TiTe$_{2}$, freestanding sheet by SevenNet-0 (machine-learned potential) => lowest zone-centre optic mode frequency (negative when imaginary) 63.92 cm^-1
ordered GeS$_{0.5}$Se$_{0.5}$ [Pmn2$_{1}$] by DFT-LDA => lowest zone-centre optic mode frequency (negative when imaginary) 46.94 cm^-1
ordered W$_{0.5}$Mo$_{0.5}$S$_{2}$ [P$\bar{6}$m2], +1.2% biaxial strain in the (0001) plane by PBE+D3(BJ) => lowest zone-centre optic mode frequency (negative when imaginary) 33.35 cm^-1, mean high-frequency relative permittivity 12.33, orientationally averaged refractive index in the long-wavelength limit 3.512
W2MoS6 [P3m1], +3% biaxial strain in the (0001) plane by rVV10 => lowest zone-centre optic mode frequency (negative when imaginary) 21.59 cm^-1
TaNb2N3 [R32], -2% biaxial strain in the (0001) plane by PET-MAD-S 1.6 (machine-learned potential) => lowest zone-centre optic mode frequency (negative when imaginary) 233.2 cm^-1
1T-HfSe$_{2}$ [P$\bar{3}$m1], -0.5% biaxial strain in the (0001) plane by PBE+D3(BJ) => lowest zone-centre optic mode frequency (negative when imaginary) 98.92 cm^-1
rock-salt AgCl [Fm$\bar{3}$m], +1.6% biaxial strain in the (111) plane by DFT (PBEsol) => lowest zone-centre optic mode frequency (negative when imaginary) 104.9 cm^-1
ZrSe$_{2}$ [P$\bar{3}$m1] by CHGNet 0.3.0+D3(BJ) (machine-learned potential) => lowest zone-centre optic mode frequency (negative when imaginary) 114.3 cm^-1
KBiNb$_{2}$O$_{6}$ [P4/mmm] by SevenNet-l3i5 (machine-learned potential) => lowest zone-centre optic mode frequency (negative when imaginary) -93.94 cm^-1
ordered MoSe$_{1.25}$Te$_{0.75}$ [Pm] by SevenNet-0+D3(BJ) (machine-learned potential) => lowest zone-centre optic mode frequency (negative when imaginary) 16.95 cm^-1
BaSrHfPbO$_{6}$ [F$\bar{4}$3m] by SevenNet-l3i5 (machine-learned potential) => lowest zone-centre optic mode frequency (negative when imaginary) -141.7 cm^-1
ordered In$_{0.5}$Ga$_{0.5}$P [P3m1], +1.6% biaxial strain in the (0001) plane, other dimensions held by GFN1-xTB (tight binding) => lowest zone-centre optic mode frequency (negative when imaginary) 57.23 cm^-1
PbHfO3 [Pm-3m], on the lattice of PbRuO3 by DFT (PBEsol) (remark: doubtful) => lowest zone-centre optic mode frequency (negative when imaginary) -155.9 cm^-1
Co$_{2}$NiSi$_{6}$ [I4/mmm], +1% uniaxial strain along [100] by DFT (PBE) => lowest zone-centre optic mode frequency (negative when imaginary) 139.1 cm^-1
WO3 [Pm-3m], +0.75% biaxial strain in the (110) plane by SevenNet-0 (machine-learned potential) => lowest zone-centre optic mode frequency (negative when imaginary) -146.9 cm^-1
wurtzite Si$_{0.5}$Ge$_{0.5}$ [P6$_{3}$mc], -1% uniaxial strain along [1-100] by DFT (PBE) => lowest zone-centre optic mode frequency (negative when imaginary) 69.94 cm^-1
TiRh$_{3}$ [Pm$\bar{3}$m] by PET-OMat-S (machine-learned potential) => lowest zone-centre optic mode frequency (negative when imaginary) 161.5 cm^-1
α-MgH$_{2}$ by DFT (PBEsol) => lowest zone-centre optic mode frequency (negative when imaginary) 182.2 cm^-1, mean high-frequency relative permittivity 4.128
MoP [P-6m2], -1.5% biaxial strain in the (0001) plane by DFT-LDA => lowest zone-centre optic mode frequency (negative when imaginary) 428.3 cm^-1
tetradymite-type Sb$_{2}$SeTe$_{2}$, +2.25% uniaxial strain along [11-20] by PBE+D3(BJ) => lowest zone-centre optic mode frequency (negative when imaginary) 48.66 cm^-1
Ba2InPO6 [P4/mmm] by PET-OMat-S (machine-learned potential) => lowest zone-centre optic mode frequency (negative when imaginary) -630.3 cm^-1
GaSe, sheet, +1% uniaxial strain along a shortest lattice vector, other dimensions held by PET-MAD-S 1.6 (machine-learned potential) => lowest zone-centre optic mode frequency (negative when imaginary) 53.92 cm^-1
rock-salt ScN [Fm$\bar{3}$m], +0.8% biaxial strain in the (001) plane by PET-MAD-S 1.6 (machine-learned potential) => lowest zone-centre optic mode frequency (negative when imaginary) 341.0 cm^-1
CdS [P6$_{3}$mc], on the lattice of CdSe by MACE-MPA-0 (machine-learned potential) => lowest zone-centre optic mode frequency (negative when imaginary) 46.18 cm^-1
C, freestanding sheet, +1% uniaxial strain in its plane, at right angles to a shortest lattice vector by LCBOP (force field) => lowest zone-centre optic mode frequency (negative when imaginary) 823.2 cm^-1
ordered In$_{0.25}$Ga$_{0.75}$N [Pm] by DFT (PBE) => lowest zone-centre optic mode frequency (negative when imaginary) 102.3 cm^-1
BiTeI, freestanding sheet by DFT (PBEsol) => lowest zone-centre optic mode frequency (negative when imaginary) 66.67 cm^-1
GeBiIn$_{3}$Te$_{7}$ [P3m1] by rVV10 => lowest zone-centre optic mode frequency (negative when imaginary) -57.53 cm^-1
CuPt-ordered GaAlAs2 [R3m], +3% uniaxial strain along [1-100], other dimensions held by DFT (PBE) => lowest zone-centre optic mode frequency (negative when imaginary) 66.25 cm^-1
ThPdSn [F$\bar{4}$3m] by MACE-MPA-0 (machine-learned potential) => lowest zone-centre optic mode frequency (negative when imaginary) 118.2 cm^-1
SrScGeH [P$\bar{6}$m2] by DFT (PBEsol) => lowest zone-centre optic mode frequency (negative when imaginary) 101.5 cm^-1
Ir$_{2}$Pd [I4/mmm], -3% uniaxial strain along [001] by PET-MAD-S 1.6 (machine-learned potential) => lowest zone-centre optic mode frequency (negative when imaginary) 127.5 cm^-1